{"compound": "(01-12) surface of InF3", "system": "top In atom (originally bonded to 6 F) carrying 1 PEt3, 1.17 nm² cell", "method": "r2SCAN+rVV10", "Bader charge of the In atom [e]": 2.00, "total Bader charge of the ligands [e]": 0.43, "outward displacement of the In atom [Å]": 0.23, "length of the In atom's shortest bond to the surface [Å]": 2.06, "number of the In atom's remaining bonds to the surface": 5}
{"compound": "ordered Ga0.5Al0.5Sb", "space_group": "P-4m2, no. 115", "system": "In on the Ga site, an ordered alloy", "method": "r2SCAN+rVV10", "Bader charge of the In atom (defect charge 0) [e]": 0.52}